Relaxed structures from a DFT study of Si on P's site at the P core of the perfect 60° dislocation in InP (F-43m)

They can include metastable forms and reference structures, such as a clean host or a free molecule. Learned potentials proposed many of the starting structures, and made any amorphous part.

The defect in the dipole's cell (In288P287Si, charge +2, net moment 1 μB), relaxed in r2SCAN:
576
Lattice="19.6787 -20.5315 -0.9592 23.5939 20.5315 0.4259 0 0 16.707" pbc="T T T"
P 25.754 -0.474 -0.318
P 23.93 -3.847 -0.032
In 19.048 -2.972 -0.023
In 26.343 -2.99 -0.033
P 21.708 -7.254 0.141
In 24.115 -6.407 0.112
P 16.694 -3.868 0.088
P 31.576 -3.565 0.104
P 21.51 -17.53 0.2
In 23.957 -16.654 0.197
P 24.133 -14.09 0.225
In 26.574 -13.253 0.245
P 26.64 -10.67 0.207
In 21.774 -9.815 0.207
In 29.073 -9.796 0.236
P 29.088 -7.186 0.156
In 16.897 -6.417 0.223
In 31.516 -6.219 0.205
P 11.283 -0.85 0.197
In 16.808 -16.684 0.256
P 16.95 -14.13 0.325
In 19.342 -13.24 0.255
P 19.375 -10.683 0.26
In 12.072 -3.342 0.349
In 14.615 -9.859 0.389
P 14.539 -7.321 0.408
In 34.207 -2.889 0.408
P 12.236 -10.719 0.519
In 9.805 -6.799 0.569
P 9.796 -4.314 0.613
P 42.156 -0.466 0.574
In 37.481 0.434 0.604
P 7.375 -7.39 0.718
P 35.007 -0.413 0.684
P 38.004 2.955 0.756
In 5.308 -2.966 0.865
In 33.448 4.057 0.929
In 35.855 7.293 0.876
P 33.438 6.565 0.987
P 5.845 -0.439 1.076
In 8.242 0.404 1.085
In 1.333 0.468 1.104
P 31.091 3.174 1.061
In 30.991 10.625 1.077
P 9.154 2.863 1.198
In 28.648 7.325 1.162
P 28.594 9.848 1.186
P 11.758 6.257 1.297
P 26.297 6.41 1.3
In 14.184 7.217 1.35
P 14.202 9.828 1.276
P 21.478 9.81 1.341
In 16.642 10.676 1.334
In 23.876 10.686 1.296
P 23.937 13.243 1.328
P 16.723 13.259 1.33
In 26.326 14.139 1.267
In 11.757 3.626 1.353
In 26.44 3.867 1.36
P 19.11 6.39 1.399
In 21.517 7.25 1.375
In 19.171 14.095 1.362
P 19.406 16.657 1.426
P 26.51 16.692 1.359
In 21.864 17.548 1.426
P 16.854 2.96 1.487
P 24.098 2.953 1.481
In 19.27 3.83 1.498
P 14.868 -0.518 1.71
P 29.317 -0.42 1.732
In 17.26 0.417 1.712
In 24.52 0.424 1.736
P 22.152 -0.465 1.761
In 22.663 -2.99 2.032
In 31.424 0.854 2.03
P 20.276 -3.848 2.076
P 27.678 -3.801 2.091
In 30.12 -2.892 2.132
P 25.372 -7.242 2.211
In 20.486 -6.401 2.224
In 27.795 -6.377 2.228
In 15.486 -3.009 2.159
Si 10.218 -0.911 2.229
P 17.938 -17.569 2.336
In 20.351 -16.656 2.296
P 20.521 -14.098 2.339
In 22.934 -13.227 2.313
P 22.989 -10.663 2.297
P 30.275 -10.71 2.34
In 25.41 -9.815 2.288
P 18.104 -7.272 2.305
P 32.73 -7.153 2.317
In 15.804 -13.242 2.423
In 18.187 -9.823 2.352
P 15.807 -10.701 2.461
In 13.339 -6.498 2.507
In 35.204 -6.382 2.456
P 13.187 -3.952 2.518
P 35.396 -3.805 2.503
In 11.041 -9.925 2.629
In 37.916 -2.99 2.56
P 10.991 -7.408 2.695
In 8.834 -3.202 2.654
P 38.579 -0.484 2.686
In 41.03 0.432 2.667
In 6.285 -6.454 2.818
In 34.056 0.68 2.815
P 6.435 -3.905 2.893
In 36.95 3.917 2.857
P 37.012 6.444 2.948
P 34.558 3.163 2.997
In 32.254 7.363 3.091
P 2.478 -0.426 3.192
P 5.47 3.002 3.248
In 29.914 4.04 3.162
P 29.863 6.549 3.238
P 32.21 9.879 3.157
In 4.944 0.473 3.264
In 7.966 3.804 3.281
P 8.103 6.382 3.299
In 27.441 10.721 3.288
In 13.004 10.758 3.348
P 27.482 13.264 3.337
In 10.559 7.211 3.365
In 25.112 7.28 3.393
P 17.864 9.825 3.428
P 25.064 9.831 3.378
In 20.287 10.675 3.431
P 20.366 13.239 3.447
In 22.782 14.117 3.429
P 13.154 2.916 3.478
P 27.641 3.008 3.454
In 15.594 3.83 3.547
P 15.459 6.4 3.455
P 22.732 6.397 3.467
In 17.888 7.255 3.478
P 23.022 16.674 3.505
In 25.442 17.591 3.481
P 20.514 2.97 3.606
In 22.898 3.844 3.558
P 18.538 -0.45 3.827
In 13.652 0.404 3.755
In 20.921 0.431 3.817
In 28.073 0.498 3.782
P 25.754 -0.471 3.858
P 23.93 -3.845 4.144
In 19.053 -2.97 4.144
In 26.344 -2.987 4.144
P 11.296 -0.617 4.131
P 16.703 -3.875 4.247
P 21.709 -7.253 4.317
P 29.089 -7.181 4.334
In 24.116 -6.406 4.288
P 31.576 -3.562 4.282
P 21.518 -17.529 4.377
In 16.808 -16.681 4.433
In 23.965 -16.643 4.378
P 24.136 -14.082 4.402
In 19.342 -13.237 4.432
In 26.58 -13.25 4.421
P 19.377 -10.68 4.436
P 26.643 -10.667 4.384
In 21.776 -9.814 4.384
In 29.075 -9.791 4.416
In 16.904 -6.423 4.393
In 31.518 -6.216 4.383
P 16.951 -14.127 4.5
In 14.621 -9.86 4.558
P 14.547 -7.324 4.568
In 11.999 -3.103 4.624
In 34.208 -2.888 4.584
P 12.242 -10.718 4.694
P 42.163 -0.461 4.749
In 9.782 -6.554 4.771
In 37.483 0.436 4.78
P 7.391 -7.318 4.909
P 9.698 -4.027 4.874
P 35.011 -0.413 4.861
P 38.004 2.957 4.932
In 5.469 -2.914 5.023
In 33.446 4.062 5.107
In 35.855 7.295 5.051
P 6.376 -0.457 5.187
P 31.089 3.179 5.239
P 33.438 6.568 5.164
In 1.34 0.466 5.277
In 28.658 7.351 5.34
In 31.01 10.688 5.258
In 9.069 0.394 5.375
P 9.291 2.947 5.355
P 28.616 9.879 5.366
In 26.364 14.163 5.443
In 11.839 3.718 5.536
In 26.446 3.88 5.537
P 11.789 6.323 5.476
P 26.309 6.425 5.477
In 14.212 7.252 5.531
P 21.492 9.824 5.517
P 14.215 9.855 5.454
In 16.655 10.692 5.512
In 23.89 10.702 5.474
P 16.731 13.271 5.508
P 23.969 13.261 5.503
In 19.179 14.102 5.539
P 26.633 16.715 5.518
P 19.121 6.405 5.577
In 21.528 7.263 5.553
P 19.414 16.663 5.602
In 21.872 17.55 5.601
P 16.87 2.98 5.668
P 24.105 2.962 5.659
In 19.283 3.846 5.678
P 14.953 -0.513 5.828
P 22.158 -0.458 5.94
P 29.314 -0.417 5.91
In 17.311 0.442 5.887
In 24.526 0.431 5.914
P 20.277 -3.844 6.248
In 22.664 -2.985 6.207
In 31.422 0.856 6.199
P 27.677 -3.799 6.268
In 15.504 -3.012 6.317
In 30.12 -2.89 6.31
P 25.372 -7.241 6.388
In 20.487 -6.398 6.398
In 27.795 -6.375 6.406
P 17.94 -17.568 6.51
In 20.353 -16.652 6.467
P 20.522 -14.095 6.515
In 22.936 -13.225 6.491
P 22.99 -10.661 6.474
P 30.277 -10.702 6.521
In 18.188 -9.821 6.528
In 25.411 -9.814 6.465
P 18.106 -7.27 6.48
P 32.731 -7.149 6.495
In 15.805 -13.239 6.597
P 15.808 -10.699 6.633
In 35.206 -6.379 6.634
In 13.351 -6.491 6.658
P 13.208 -3.956 6.659
P 35.397 -3.803 6.679
In 37.917 -2.988 6.733
In 11.034 -9.89 6.778
P 10.988 -7.368 6.829
In 41.031 0.433 6.839
P 38.58 -0.483 6.861
In 6.273 -6.438 7.024
In 34.053 0.681 6.988
In 36.95 3.918 7.033
P 6.368 -3.895 7.145
In 8.759 -3.157 7.082
P 37.013 6.445 7.121
P 34.558 3.163 7.172
P 2.585 -0.432 7.3
In 5.108 0.434 7.277
In 29.915 4.046 7.34
In 32.255 7.376 7.265
P 32.211 9.892 7.33
P 5.514 2.986 7.394
P 29.866 6.556 7.415
In 8.005 3.797 7.451
P 8.116 6.381 7.465
In 27.442 10.725 7.468
In 13.006 10.764 7.529
P 27.476 13.266 7.527
P 9.59 -0.746 7.574
P 13.154 2.872 7.639
P 27.643 3.012 7.632
P 15.46 6.392 7.633
P 22.735 6.401 7.644
In 10.567 7.22 7.552
In 25.114 7.283 7.57
P 17.867 9.826 7.605
P 25.066 9.833 7.556
In 20.29 10.678 7.607
P 20.375 13.243 7.62
In 22.794 14.122 7.598
In 25.488 17.595 7.611
In 15.576 3.814 7.728
In 22.9 3.848 7.736
In 17.886 7.253 7.657
P 23.055 16.678 7.663
In 13.624 0.312 7.815
P 20.518 2.974 7.785
P 25.753 -0.467 8.039
P 18.549 -0.445 8.012
In 20.927 0.435 8
In 28.073 0.502 7.961
P 23.929 -3.842 8.32
In 19.055 -2.968 8.318
In 26.343 -2.984 8.321
P 16.707 -3.873 8.419
P 21.531 -17.535 8.537
In 23.984 -16.669 8.526
P 21.708 -7.249 8.493
P 29.088 -7.182 8.513
In 24.116 -6.403 8.465
P 31.575 -3.562 8.459
In 16.808 -16.681 8.605
P 24.142 -14.1 8.569
In 26.583 -13.258 8.588
In 19.342 -13.236 8.607
P 19.377 -10.678 8.613
P 26.643 -10.672 8.559
In 21.776 -9.81 8.559
In 29.074 -9.792 8.597
In 16.904 -6.419 8.567
In 31.517 -6.216 8.561
P 16.952 -14.128 8.673
In 14.619 -9.856 8.727
P 14.546 -7.322 8.731
P 11.479 -0.685 8.678
P 12.235 -10.704 8.846
In 12.089 -3.137 8.803
In 34.206 -2.888 8.76
P 42.198 -0.465 8.897
In 9.815 -6.636 8.962
P 35.005 -0.412 9.036
In 37.477 0.435 8.953
P 7.401 -7.335 9.089
P 9.813 -4.144 9.109
P 38.006 2.954 9.105
In 35.852 7.306 9.216
In 5.348 -2.932 9.258
In 33.447 4.063 9.281
P 33.438 6.57 9.336
In 1.395 0.456 9.387
P 31.092 3.176 9.413
In 31.007 10.677 9.437
P 6.075 -0.449 9.464
In 28.656 7.346 9.518
P 28.612 9.872 9.544
In 8.57 0.433 9.572
P 9.226 2.926 9.564
P 11.777 6.276 9.647
P 14.21 9.841 9.629
In 26.338 14.151 9.629
In 11.804 3.643 9.694
In 26.443 3.877 9.715
P 26.306 6.422 9.655
In 14.194 7.232 9.703
In 21.522 7.258 9.73
P 21.484 9.817 9.695
In 16.649 10.685 9.687
In 23.882 10.694 9.651
P 16.731 13.266 9.682
P 23.948 13.251 9.684
In 19.179 14.1 9.71
P 26.543 16.703 9.718
P 16.862 2.97 9.845
P 24.101 2.96 9.838
P 19.116 6.399 9.754
P 19.422 16.662 9.769
In 21.886 17.551 9.753
In 19.272 3.839 9.854
P 14.941 -0.53 9.981
P 22.151 -0.458 10.127
P 29.316 -0.418 10.086
In 17.289 0.429 10.065
In 24.52 0.43 10.096
P 20.277 -3.843 10.426
P 27.676 -3.799 10.445
In 22.663 -2.985 10.385
In 31.424 0.856 10.385
In 15.517 -3.006 10.5
In 30.12 -2.891 10.487
In 20.357 -16.66 10.629
P 22.988 -10.665 10.647
In 25.409 -9.817 10.639
P 25.37 -7.243 10.564
In 20.485 -6.397 10.576
In 27.793 -6.376 10.583
P 17.942 -17.571 10.68
P 20.523 -14.101 10.686
In 22.937 -13.231 10.654
P 30.276 -10.719 10.697
In 18.187 -9.82 10.704
P 18.103 -7.269 10.656
P 32.73 -7.156 10.671
In 15.807 -13.244 10.77
P 15.809 -10.705 10.8
In 13.365 -6.522 10.845
In 35.204 -6.384 10.808
P 13.249 -4.001 10.855
P 35.399 -3.806 10.852
In 37.92 -2.991 10.901
In 11.044 -9.935 10.961
P 11.014 -7.425 11.022
P 38.587 -0.486 11.025
In 41.041 0.429 10.985
In 6.273 -6.452 11.196
In 8.77 -3.183 11.217
In 34.057 0.68 11.168
In 36.952 3.916 11.203
P 6.373 -3.914 11.318
P 34.559 3.162 11.346
P 37.013 6.443 11.284
In 32.253 7.362 11.441
P 2.452 -0.43 11.512
In 4.906 0.471 11.527
In 29.913 4.039 11.514
P 32.213 9.876 11.506
P 5.477 2.996 11.588
In 7.976 3.815 11.639
P 29.863 6.547 11.591
In 27.437 10.718 11.645
P 9.543 -0.751 11.65
P 8.102 6.391 11.651
In 10.566 7.197 11.721
In 25.108 7.277 11.747
P 25.06 9.827 11.733
In 13.003 10.754 11.703
P 27.473 13.258 11.703
P 13.135 2.849 11.808
P 27.641 3.007 11.808
P 15.448 6.378 11.807
P 22.728 6.394 11.822
In 17.874 7.242 11.832
P 17.857 9.814 11.782
In 20.278 10.668 11.784
P 20.357 13.233 11.799
In 22.772 14.112 11.778
P 23.002 16.67 11.848
In 25.416 17.589 11.812
In 13.558 0.281 11.94
In 15.554 3.798 11.898
In 22.891 3.841 11.914
P 20.507 2.969 11.963
In 28.071 0.497 12.137
P 18.519 -0.45 12.203
P 25.751 -0.471 12.216
In 20.903 0.43 12.185
P 23.926 -3.846 12.499
In 19.06 -2.969 12.5
In 26.34 -2.988 12.499
In 24.112 -6.407 12.641
P 16.716 -3.872 12.606
P 31.578 -3.564 12.634
P 21.509 -17.531 12.719
In 23.955 -16.64 12.706
P 24.13 -14.08 12.749
P 26.64 -10.666 12.738
In 21.773 -9.816 12.735
P 21.704 -7.254 12.671
P 29.089 -7.186 12.688
In 16.909 -6.418 12.749
In 31.518 -6.219 12.736
In 16.811 -16.685 12.78
In 19.343 -13.241 12.782
In 26.573 -13.248 12.77
P 19.372 -10.682 12.79
In 29.075 -9.797 12.769
P 11.409 -0.674 12.832
P 16.949 -14.129 12.852
In 14.631 -9.885 12.906
P 14.565 -7.355 12.909
In 12.064 -3.124 12.932
In 34.213 -2.889 12.935
P 12.251 -10.744 13.022
In 9.814 -6.664 13.124
P 42.128 -0.467 13.086
In 37.496 0.434 13.126
P 9.81 -4.173 13.25
P 35.021 -0.415 13.21
P 7.399 -7.354 13.26
P 38.006 2.959 13.281
In 5.324 -2.946 13.411
In 35.859 7.272 13.393
In 33.446 4.053 13.457
P 33.438 6.559 13.512
P 6.006 -0.455 13.634
In 8.511 0.39 13.649
In 1.289 0.474 13.586
P 31.09 3.168 13.588
In 31.006 10.658 13.611
P 9.192 2.885 13.736
In 28.652 7.337 13.693
P 28.608 9.862 13.719
P 11.767 6.245 13.826
P 26.303 6.415 13.83
P 14.202 9.825 13.807
In 23.872 10.686 13.827
In 26.326 14.14 13.8
In 11.768 3.602 13.854
In 26.442 3.871 13.89
P 19.104 6.385 13.93
In 14.181 7.213 13.876
In 21.511 7.247 13.907
P 21.474 9.807 13.871
In 16.64 10.674 13.864
P 23.936 13.243 13.859
P 16.72 13.256 13.86
In 19.166 14.092 13.89
P 26.522 16.692 13.889
In 21.849 17.545 13.943
P 16.837 2.954 14.02
P 24.099 2.955 14.012
In 19.253 3.823 14.031
P 19.395 16.655 13.952
P 14.843 -0.54 14.2
In 17.223 0.407 14.247
P 22.148 -0.464 14.3
P 29.316 -0.422 14.262
In 24.517 0.425 14.271
In 31.429 0.845 14.546
P 20.272 -3.846 14.612
P 27.677 -3.803 14.62
In 22.66 -2.99 14.565
P 25.37 -7.243 14.741
In 15.524 -2.998 14.68
In 30.12 -2.894 14.662
In 20.351 -16.659 14.819
In 22.933 -13.229 14.843
P 22.986 -10.664 14.826
In 25.407 -9.815 14.818
P 18.1 -7.269 14.842
P 32.727 -7.16 14.848
In 20.483 -6.4 14.756
In 27.793 -6.378 14.758
P 17.937 -17.571 14.864
P 20.52 -14.101 14.867
P 30.273 -10.725 14.872
In 18.184 -9.821 14.885
In 15.805 -13.244 14.954
P 15.804 -10.702 14.997
In 13.371 -6.559 15.006
In 35.201 -6.386 14.987
P 13.262 -4.032 14.96
P 35.394 -3.808 15.034
In 11.051 -9.98 15.126
In 37.913 -2.991 15.089
P 11.024 -7.474 15.17
P 38.577 -0.485 15.216
In 41.029 0.431 15.196
In 8.731 -3.26 15.335
In 34.061 0.677 15.337
In 6.259 -6.479 15.359
In 36.952 3.914 15.387
P 6.333 -3.941 15.474
P 34.558 3.16 15.525
P 37.012 6.442 15.477
In 32.251 7.347 15.617
P 2.39 -0.427 15.681
In 4.815 0.497 15.658
In 29.913 4.029 15.69
P 32.211 9.859 15.68
P 9.363 -0.795 15.803
P 5.448 3.002 15.759
In 7.95 3.805 15.798
P 8.095 6.383 15.827
P 29.86 6.538 15.767
In 27.428 10.706 15.817
In 10.558 7.191 15.89
In 25.104 7.27 15.922
P 25.052 9.82 15.907
In 13 10.75 15.878
P 27.457 13.245 15.875
P 13.096 2.835 16.01
P 27.639 3.002 15.984
P 15.435 6.363 15.985
P 22.725 6.388 15.996
In 17.867 7.23 16.009
P 17.851 9.805 15.958
In 20.273 10.662 15.961
P 20.352 13.227 15.975
In 22.766 14.107 15.955
P 22.991 16.665 16.027
In 25.403 17.583 15.985
P 20.507 2.963 16.134
In 15.546 3.784 16.08
In 22.89 3.836 16.088
In 13.611 0.318 16.263
In 28.074 0.494 16.312
P 18.513 -0.455 16.365
In 20.9 0.424 16.353
